First-principles data

[DD-PBE0 on HSE06 geometries] polar orthorhombic HfO2 in Pca21, Si incorporated on the Hf sublattice adjacent to C incorporated on the O sublattice, charge +1, spin 1/2, on the O site with 4 Hf at a mean 2.18 Å, about C1 symmetry, nucleus: Hf with 7 O at 2.01 to 2.36 Å, 3.23 Å from the atom with the most spin (remark: the electron may be partly the host's own): integrated spin magnetization in the atom's Voronoi volume = 0.009 electrons